Calculated properties

We ran r²SCAN on Li interstitial at the Si-core 30° Shockley partial dislocation in silicon carbide (space group F-43m) (Burgers vector 1/6⟨112⟩, line along ⟨110⟩, glide plane (111), core structure: glide set, with its core atoms paired along the line, one defect per 12.3 Å of line) (remark: this method missed its lab check in Si) and found that its binding energy to the dislocation (positive if they attract, Fermi level 0.49 eV above the valence band) is 0.83 eV and its binding energy to the dislocation (positive if they attract, Fermi level 1.72 eV above the valence band) is 0.83 eV.
We ran r²SCAN on Se on Si's site at the 90° Shockley partial in Si (space group Fd-3m) (Burgers vector 1/6⟨112⟩, line along ⟨110⟩, glide plane (111), core structure: glide set, with the single-period reconstruction, one defect per 15.4 Å of line) (remark: this method missed its lab check; the clean core has a lower form, which was corrected for) and found that its binding energy to the dislocation (positive if they attract, Fermi level 0.08 eV above the valence band) is 0.92 eV and its binding energy to the dislocation (positive if they attract, Fermi level 0.59 eV above the valence band) is 1.46 eV.
When interstitial Ni atom at the Ga-type core of the Frank partial of vacancy character in gallium arsenide (space group F-43m) (b = 1/3⟨111⟩, line direction ⟨110⟩, stacking fault on (111), lowest-energy core structure found, one defect per 16.0 Å of dislocation line) is calculated with dielectric-dependent r²SCAN hybrid on r²SCAN geometries (remark: the same calculation in r2SCAN missed its lab check in Si; includes the potential of a charged line, which depends on the cell), the binding energy to the dislocation (positive if they attract, Fermi level at mid-gap, charge +1 at the core and 0 in the bulk) is 0.83 eV.
We ran r²SCAN on N on P's site at the In core of the 30° Shockley partial in InP (space group F-43m) (Burgers vector 1/6⟨112⟩, line along ⟨110⟩, glide plane (111), core structure: glide set, with its core atoms paired along the line, one defect per 16.7 Å of line) (remark: this method missed its lab check in Si) and found that its binding energy to the dislocation (positive if they attract, charge 0) is 0.35 eV.